{"formula": "amorphous InGaZnO₄ capped with amorphous HfO₂", "case": "O atom (bonded to 2 Ga at 1.84 to 1.88 Å and 1 In at 2.07 Å; 4.5 Å from the defect's centre; 4.3 Å into the amorphous InGaZnO4 from the interface) at an O vacancy (charge +2; 6.5 Å into the amorphous InGaZnO4 from the interface) in a stack", "xc": "HSE06 ΔSCF", "remark": "atoms' shifts narrowly missed their lab check; one small model of the interface", "defect-induced shift in the O 1s binding energy of the same atom [eV]": 0.52}
{"formula": "amorphous In-Ga-Zn oxide (In:Ga:Zn = 4:1:1)", "case": "O atom (neighbours Ga at 1.82 Å (which has 4 O), In at 2.11 Å (6 O), In at 2.34 Å (6 O)), defect-free, quenched sample 3", "xc": "HSE06 ΔSCF on r²SCAN geometries", "remark": "not checked against measurements; a learned potential made the glass", "O 1s binding energy relative to the average for oxygen in the defect-free film [eV]": -0.20}
{"formula": "amorphous gallium zinc oxide with an atomic Ga:Zn ratio of 5:1", "case": "O atom (neighbours Ga at 1.81 Å (which has 4 O), Ga at 1.86 Å (5 O), Ga at 2.29 Å (4 O); 2.44 Å from the defect) at interstitial H (charge -1; as H on metal; nearest metals Zn at 1.7 Å, Ga at 1.7 Å, Zn at 3.1 Å, Ga at 3.2 Å and Zn at 3.2 Å)", "xc": "LAK ΔSCF on r²SCAN geometries", "remark": "not checked against measurements; a learned potential made the glass; usually not the lowest form at this charge; includes a lasting rearrangement of the glass; without the cell's charged background, about 0.2 eV higher per unit of positive charge", "O 1s binding energy relative to the average for oxygen in the defect-free film [eV]": -0.55}
{"formula": "SiO₂ on the (001) surface of Si₀.₇₅Ge₀.₂₅ constrained in plane to the silicon lattice", "case": "O atom (bonded to 2 Si at 1.57 to 1.74 Å with an angle of 152°; 3.2 Å from the defect's centre; 2.2 Å into the amorphous SiO2 from the interface) at interstitial H (charge -1; 4.3 Å into the amorphous SiO2 from the interface) in a stack", "xc": "PBEsol ΔSCF on HSE06 geometries", "remark": "atoms' shifts narrowly missed their lab check; one small model of the interface; the alloy is an ordered stand-in", "defect-induced shift in the O 1s binding energy of the same atom [eV]": -2.06, "O 1s ΔBE, initial-state part (with defect minus without, same atom) [eV]": -1.84, "final-state contribution to the O 1s core-level shift relative to the same atom without the defect [eV]": -0.22}
{"formula": "model 2 of the amorphous SiO₂/amorphous InGaZnO₄ heterostructure", "case": "O atom (bonded to 2 Zn at 1.87 to 1.89 Å and 1 In at 2.07 Å; 1.2 Å into the amorphous InGaZnO4 from the interface) in a stack", "xc": "PBEsol ΔSCF on HSE06 geometries", "remark": "atoms' shifts narrowly missed their lab check; one small model of the interface", "O 1s binding energy shift relative to the average inside the amorphous InGaZnO₄ [eV]": -0.44, "initial-state O 1s core-level shift with respect to the average line position inside the a-InGaZnO₄ [eV]": -0.55, "final-state (relaxation) component of the O 1s chemical shift referenced to the mean peak position inside the amorphous InGaZnO₄ [eV]": 0.11}
{"formula": "monoclinic HfO2", "sg": "P21/c", "case": "Na on Hf's site, charge -3, atom: O with 2 Hf at 1.94 to 2.02 Å and 1 Na at 2.21 Å, 2.2 Å from the defect", "xc": "HSE06 ΔSCF on r²SCAN geometries", "remark": "such values missed their lab check", "O 1s binding energy shift with respect to the corresponding site in the pristine bulk [eV]": -1.49, "O 1s core-level binding energy shift relative to the average over O sites in the perfect crystal [eV]": -1.75}
{"formula": "InGaZnO₄ in the amorphous state", "case": "O atom (neighbours Ga at 1.90 Å (which has 5 O), In at 2.09 Å (6 O), In at 2.10 Å (5 O); 2.55 Å from the defect) at an O vacancy (charge +2; the missing O was bonded to 2 In and 1 Zn; nearest metals Zn at 2.1 Å, In at 2.2 Å, In at 2.4 Å, Ga at 3.1 Å and Ga at 3.4 Å)", "xc": "r²SCAN ΔSCF", "remark": "not checked against measurements; a learned potential made the glass; without the cell's charged background, about 0.2 eV higher per unit of positive charge", "O 1s binding energy relative to the average for oxygen in the defect-free film [eV]": -0.10}
{"formula": "amorphous HfO2 between TaN(001) electrodes", "case": "O atom (bonded to 1 Ta at 2.03 Å and 2 Hf at 2.07 to 2.11 Å; 1.9 Å into the amorphous HfO2 from the electrode's outer plane) in a stack", "xc": "r²SCAN ΔSCF", "remark": "atoms' shifts narrowly missed their lab check; one small model of the interface; the shift's zero is unsure by a few tenths of an eV", "O 1s binding energy shift relative to the average in amorphous HfO₂ at 3 to 5.5 Å from the metal [eV]": -0.37}